Calculated properties

We ran PBEsol on ZrHf3Pb4O12 [#107] and found that its cell volume per atom is 14.1 Å^3/atom.
When TiHfSr2O6 [#87] is calculated with PBEsol (remark: doubtful), the wavenumber of the lowest-lying optical phonon at the Brillouin zone centre (negative if imaginary) is -26.48 cm-1.
We ran r2SCAN on the (110) surface of Fe3Si [Fm-3m] (5.9 Å film) and found that its work function φ is 4.71 eV.
When Al4Ga2As3Sb3 [#6] is calculated with r²SCAN+D3(BJ), the θ_D from the mean sound velocity is 327.1 K.
We ran r2SCAN on the (110) surface of zinc-blende ZnSe [F-43m] (6.0 Å film) and found that its E_vac − E_VBM is 5.94 eV. Experimentally, it has an ionisation energy of 6.82 eV ((110) face, photothreshold).
When a neutral Ga vacancy (V_Ga) (site 1 of 2) in AlGa2Sc3N6 [#8] (periodic cell with 36 atoms) is calculated with PBEsol0 (remark: doubtful), the theoretical largest gap near E_F is 1.809 eV.
When the (11-20) surface of ZrHfN2 [#187] (9.5 Å slab) is calculated with PBEsol, the N(E) within ~0.2 eV of E_F is 0.511 states/eV per atom.
When the (10-10) surface of barium dichloride (BaCl2) [#189] (13.8 Å slab) is calculated with PBE0@PBE, the CBM depth below vacuum is 1.38 eV.